{"compound": "C3GeSi4", "space_group": "P-43m", "system": "Sb_Si center, 1 in every 16 substituted", "method": "GGA-PBEsol", "average DOS within approximately ±0.4 eV of the Fermi level [states/eV per atom]": 0.061}
{"compound": "PtSeTe", "space_group": "P3m1", "method": "r2SCAN+rVV10", "average DOS within approximately ±0.4 eV of the Fermi level [states/eV per atom]": 0.285}
{"compound": "C2ScTa", "space_group": "R-3m", "system": "B_C center, 1 in every 14 substituted", "method": "r²SCAN", "average DOS within approximately ±0.4 eV of the Fermi level [states/eV per atom]": 0.177}
{"compound": "CaGeHNi", "space_group": "P4/nmm", "system": "Ga_Ge center, doped with 25% gallium", "method": "GGA-PBEsol", "average DOS within approximately ±0.4 eV of the Fermi level [states/eV per atom]": 0.378}
{"compound": "CGeSi2", "space_group": "Pmm2", "system": "Li_Si center (next to 2 Ge and 2 Si), 1 in every 16 substituted", "method": "r²SCAN", "average DOS within approximately ±0.4 eV of the Fermi level [states/eV per atom]": 0.256}
{"compound": "CuInSe2", "space_group": "R3m", "system": "Cd substituting for In, 1 in 7", "method": "r²SCAN", "average DOS within approximately ±0.4 eV of the Fermi level [states/eV per atom]": 0.136}
{"compound": "PtSTe", "space_group": "P3m1", "system": "I_Te center, 1 in every 9 substituted", "method": "PBE+D3(BJ)", "average DOS within approximately ±0.4 eV of the Fermi level [states/eV per atom]": 0.317}
{"compound": "AsIn3P2", "space_group": "P-3m1", "system": "V_In× center (next to 3 As and 3 P), 24-atom supercell", "method": "LDA", "remark": "doubtful", "average DOS within approximately ±0.4 eV of the Fermi level [states/eV per atom]": 0.550}
{"compound": "Al4CuRu", "space_group": "P4/mmm", "method": "MS2", "average DOS within approximately ±0.4 eV of the Fermi level [states/eV per atom]": 0.367}
{"compound": "ordered Zr0.5Ti0.5N", "space_group": "R-3m", "method": "GGA-PBEsol", "average DOS within approximately ±0.4 eV of the Fermi level [states/eV per atom]": 0.396}
{"compound": "SSe3SnTi", "space_group": "Pm", "method": "LDA", "average DOS within approximately ±0.4 eV of the Fermi level [states/eV per atom]": 0.345}
{"compound": "AgGaO2", "space_group": "P3m1", "system": "neutral Ga-on-Ag antisite, 36-atom cell", "method": "LDA", "average DOS within approximately ±0.4 eV of the Fermi level [states/eV per atom]": 0.077}
{"compound": "tr3-CaSi2", "system": "C_i× center, -1.2% biaxial strain in the (0001) plane, 48-atom supercell", "method": "WC", "average DOS within approximately ±0.4 eV of the Fermi level [states/eV per atom]": 0.207}
{"compound": "La-123 (Ba2Cu3LaO7)", "method": "GGA-PBE", "remark": "doubtful", "average DOS within approximately ±0.4 eV of the Fermi level [states/eV per atom]": 0.359}
{"compound": "VMoN2", "space_group": "P-3m1", "method": "AM05", "average DOS within approximately ±0.4 eV of the Fermi level [states/eV per atom]": 0.470}
{"compound": "Cu3Zn", "space_group": "P-6m2", "system": "V_Zn× center, 36-atom supercell", "method": "GGA-PBE", "average DOS within approximately ±0.4 eV of the Fermi level [states/eV per atom]": 0.298}
{"compound": "Ni3PtSi4", "space_group": "P4mm", "system": "Co_Ni center (site 2 of 3), doped with 8.33% cobalt", "method": "SCAN", "average DOS within approximately ±0.4 eV of the Fermi level [states/eV per atom]": 0.234}
{"compound": "AsGa3Sb2", "space_group": "P3m1", "system": "Cu_i× center, 24-atom supercell", "method": "GGA-PBE", "average DOS within approximately ±0.4 eV of the Fermi level [states/eV per atom]": 0.132}
{"compound": "ReTa", "space_group": "Cmmm", "method": "LDA", "average DOS within approximately ±0.4 eV of the Fermi level [states/eV per atom]": 0.534}
{"compound": "In2SSi", "space_group": "R3m", "system": "In_Si× center, 28-atom supercell", "method": "LDA", "average DOS within approximately ±0.4 eV of the Fermi level [states/eV per atom]": 0.249}
{"compound": "filled skutterudite LaP12Ru4", "system": "Ir_Ru center, 1 in every 8 substituted", "method": "vdW-DF-C09", "average DOS within approximately ±0.4 eV of the Fermi level [states/eV per atom]": 0.186}
{"compound": "CSi3", "space_group": "R3m", "system": "V_Si× center (next to 3 C), 28-atom supercell", "method": "MS2", "average DOS within approximately ±0.4 eV of the Fermi level [states/eV per atom]": 0.142}
{"compound": "CrMoO12Re2", "space_group": "I4/mmm", "method": "PBE+U", "average DOS within approximately ±0.4 eV of the Fermi level [states/eV per atom]": 0.242}
{"compound": "CSnZr2 MAX phase", "system": "Sc_Zr center, doped with 25% scandium", "method": "GGA-PBE", "average DOS within approximately ±0.4 eV of the Fermi level [states/eV per atom]": 0.369}
{"compound": "Ca3NbO4", "space_group": "Pm-3m", "method": "r2SCAN+SOC", "average DOS within approximately ±0.4 eV of the Fermi level [states/eV per atom]": 0.399}
{"compound": "MoNb2S8W", "space_group": "Pmm2", "method": "rev-vdW-DF2", "average DOS within approximately ±0.4 eV of the Fermi level [states/eV per atom]": 0.524}
{"compound": "TiSnSe4", "space_group": "P-3m1", "method": "LDA", "average DOS within approximately ±0.4 eV of the Fermi level [states/eV per atom]": 0.302}
{"compound": "CuGaGe2O6", "space_group": "R3", "system": "V_O× center (4-fold site), 40-atom supercell", "method": "LDA", "average DOS within approximately ±0.4 eV of the Fermi level [states/eV per atom]": 0.153}
{"compound": "HfS2Se2Ti", "space_group": "P-3m1", "method": "GGA-PBE", "remark": "doubtful", "average DOS within approximately ±0.4 eV of the Fermi level [states/eV per atom]": 0.242}
{"compound": "CSi5", "space_group": "P3m1", "system": "V_Si× center (site 5 of 5), 24-atom supercell", "method": "LDA", "remark": "doubtful", "average DOS within approximately ±0.4 eV of the Fermi level [states/eV per atom]": 0.239}
{"compound": "ScAuGe", "space_group": "P63mc", "system": "neutral Sc-on-Ge antisite, 36-atom cell", "method": "rev-vdW-DF2", "remark": "doubtful: the average over energy may be far from the value at the Fermi level itself, and can even change the other way", "average DOS within approximately ±0.4 eV of the Fermi level [states/eV per atom]": 0.292}
{"compound": "rutile VO2", "space_group": "P42/mnm", "method": "GGA-PBE", "average DOS within approximately ±0.4 eV of the Fermi level [states/eV per atom]": 0.545, "spin polarization ratio near the Fermi energy [%]": 85.42, "largest local magnetic moment (spin contribution) [μ_B]": 1.051}